Calculated properties

Li2Cu2IrO6 in C2/m by r2SCAN => CBM effective mass 3.70 m_e
PdAg2 in No. 12 by r2SCAN => bulk modulus 127 GPa
Na2ZnSi2O6 in No. 43 by r²SCAN shifted to the HSE06 gap => refractive index n (λ → ∞) 1.56, high-frequency dielectric constant ε_∞ 2.42, index of refraction n for 589 nm light 1.57, zero-frequency electronic birefringence Δn(0) 0.002, Δn at 589 nm 0.002, V-number 65
RbKNpF6 in No. 163 by r²SCAN shifted to the HSE06 gap => ordinary refractive index at 589 nm 1.42, real part of the refractive index for E ∥ c at 589 nm 1.40
K2Li2PaSe4 in No. 12 by r²SCAN+rVV10 => CBM effective mass 6.90 m_e
Ba6AgAu2N in R3 by r2SCAN => single-crystal elastic constant C15 3.9 GPa
Mg2TiRh4Ge in No. 123 by r2SCAN (remark: metallic, and in good metals electrons carry most of the heat) => Pugh's ductility index (B/G) 2.29, compressional wave velocity 5.79 km s⁻¹, shear wave velocity 3.04 km s⁻¹, mean sound velocity v_m 3.40 km s⁻¹, Debye temperature θ_D 418 K, amorphous limit of the lattice thermal conductivity 1.1 W/m·K
KAsSe2 in Cc by r²SCAN+rVV10 => ∂E_g/∂p -77.7 meV/GPa, calculated dE_g/d ln V 1.09 eV, K 14.1 GPa